Calculated properties

HSE06 run on ordered Mg0.5Cd0.5P4 (P-1) finished: calculated band gap = 1.0 eV
r2SCAN+U run on KCuFeF6 (P4/nmm) finished: calculated band gap = 1.0 eV
HSE06 run on BaMg(CO3)2 (R-3c) finished: calculated band gap = 6.3 eV
HSE06 run on bismuth gold oxide (Bi4Au2O9) (P-421c) finished: calculated band gap = 2.1 eV
HSE06 run on LaAgSI2 (R-3m) finished: calculated band gap = 3.1 eV
r2SCANh run on CdGeN2 (Pna21) finished: calculated band gap = 2.2 eV
HSE06 run on Cs3Ba2SbBr4 (R-3m) finished: calculated band gap = 1.7 eV
r²SCAN run on silver titanium vanadium sulfide (AgTiVS4) (Imma) finished: calculated band gap = 0.2 eV
PBE run on tantalum iridium boride (Ta5Ir2B12) (R3m) finished: calculated band gap = 0.0 eV
HSE06 run on sodium palladium sulfide (Na2PdS2) (Cmc21) finished: calculated band gap = 2.0 eV
r2SCAN+D4 run on mercury telluride (HgTe) (I41/amd) finished: calculated band gap = 0.0 eV; vs measured: HgTe (zincblende, F-43m): band gap 0.0 eV (298 K, zero-gap, direct)
PBE run on Cr3Si-type Nb3Al finished: calculated band gap = 0.0 eV; vs measured: band gap 0 eV (a metal, no gap)
HSE06+D3 run on AgAu3I4 (C2/m) finished: calculated band gap = 2.3 eV
HSE06 run on Li2ZnO2 (I-4) finished: calculated band gap = 4.2 eV
HSE06 run on calcium zirconium oxide (CaZrO3) (R3c) finished: calculated band gap = 6.1 eV
HSE06 run on InOF (Fddd) finished: calculated band gap = 3.5 eV